Computed values

crystal; symmetry; system; theory; computed energy gap [eV]
BaMg3La2; P4/mmm; -; MS0; 0.00
Al5CoTa; P4/mmm; -; PBEsol+DMFT; 0.00
Ba2NaSbO; P4/mmm; -; LC-ωPBE; 4.58
AgAuZnGeTe4; I-4; on the lattice of AgAuCdGeTe4; GGA-PBEsol; 0.00
CdHgZn5O7; R3m; -; HSE06; 0.94
TiSi2C3; Pmm2; -; r²SCAN; 1.48
CdAuNi2; P4/mmm; +0.5% uniaxial strain along [100]; HSEsol+SOC; 0.00
In4NPAs2; R3m; +2% uniaxial strain along [1-100]; HISS; 0.00